Formula; Symmetry; Case; Method; Remark; Isotropic ³¹P hyperfine coupling constant [MHz]; Axial hyperfine parameter b of phosphorus-31 (with A∥ = a + 2b) [MHz]
zinc-blende GaP; F-43m, cubic; Va_Ga–O_P complex, charge -1, spin 1/2, about C1 symmetry, nucleus: P with 3 Ga at 2.33 to 2.37 Å, with the most spin; HSE06; the isotropic part lacks core polarization; 535; 137